First-principles data

RPBE on r2SCAN geometries gives Al substituting for Ta in amorphous TaC (site average) (remark: not checked against measurements; a learned potential made the glass; some hops don't start from their lowest state; only 2 sites gave a value; sites were chosen for an easy hop of the host's atom) a binding energy of the solute–V_Ta pair at neighbouring sites (positive = bound) of -0.03 eV and a vacancy-assisted diffusion activation energy measured from the Ta self-diffusion value (difference of migration barriers, less the binding to the vacancy) of -1.13 eV.

DFT (r2SCAN) gives Sn substituting for Ta in amorphous TaN (site average) (remark: not checked against measurements; a learned potential made the glass; some hops differ from the host atom's; only 1 site gave a value; sites were chosen for an easy hop of the host's atom) a binding energy of the solute–V_Ta pair at neighbouring sites (positive = bound) of 2.29 eV and a vacancy-assisted diffusion activation energy measured from the Ta self-diffusion value (difference of migration barriers, less the binding to the vacancy) of -1.86 eV.

PBEsol on r2SCAN geometries gives W substituting for Ta in amorphous TaB2 (site average) (remark: not checked against measurements; a learned potential made the glass; sites were chosen for an easy hop of the host's atom) a binding energy of the solute–V_Ta pair at neighbouring sites (positive = bound) of -0.03 eV, a jump barrier into an adjacent tantalum vacancy of 1.83 eV and a vacancy-assisted diffusion activation energy measured from the Ta self-diffusion value (difference of migration barriers, less the binding to the vacancy) of -0.11 eV.

DFT (r2SCAN) predicts that Al substituting for Ta in amorphous Ru37Ta37N26 (site average) (remark: not checked against measurements; a learned potential made the glass; only 2 sites gave a value; sites were chosen for an easy hop of the host's atom) has a binding energy of the solute–V_Ta pair at neighbouring sites (positive = bound) of 0.15 eV, a jump barrier into an adjacent tantalum vacancy of 0.63 eV and a vacancy-assisted diffusion activation energy measured from the Ta self-diffusion value (difference of migration barriers, less the binding to the vacancy) of -1.03 eV.